Simulation summary

crystal	system	method	remark	nuclear quadrupole coupling constant C_Q of ¹⁷O [MHz]
InGaZnO4 in a low-density amorphous state at 4.75 g/cm³	O atom (bonded to 3 In and 1 Ga; to 3 In without the defect; 3.57 Å from the defect) at interstitial H (charge -1; as a hydroxyl; nearest metals Zn at 2.5 Å, In at 2.9 Å, Ga at 3.3 Å, Ga at 3.4 Å and Zn at 3.6 Å)	HSE06 on r2SCAN geometries	such values missed their lab check; a learned potential made the glass; it may ionize in a larger cell; metals trap two of the electrons, and in HSE06 such forms are almost never as stable as charge +1	5.32